Computed values

[r2SCAN] ZnZr2Ti (No. 123): (ρλ)_ab = 9.038 10⁻¹⁶ Ω m², ρλ figure of merit for c-axis transport = 12.75 10⁻¹⁶ Ω m²
[r²SCAN+SOC] V3Cr (P4/mmm), on the lattice of Ta3Cr (remark: doubtful): magnetic moment per atom = 0.3 μ_B/atom